DFT results

| Formula | System | Functional | Remark | Mean Sr ECoN | Mean Sr–ligand bond length [angstrom] | ⟨q$_{Bader}$⟩ of Sr [e] | Distance from the O vacancy to the nearest Sr atom [angstrom] | Average bond vector change in regions remote from the dopants [angstrom] |
|---|---|---|---|---|---|---|---|---|
| T-phase (P42/nmc) Hf$_{0.5}$Zr$_{0.5}$O$_2$ (101) film with 6 layers of metal ions and vacuum on both sides | indexed on a 3.6 × 3.6 × 5.2 Å cell, Hf and Zr in alternate planes, with 2 H2O taken up on each face, doped with 1 Sr for Hf and 1 O vacancy per 45 Å² cell, dopants in the second cation layer at the face with the higher vacuum level before doping | r2SCAN+rVV10 | not checked against measurements; includes a lasting rearrangement of the host | 7.0 | 2.478 | 1.60 | 3.76 | 0.05 |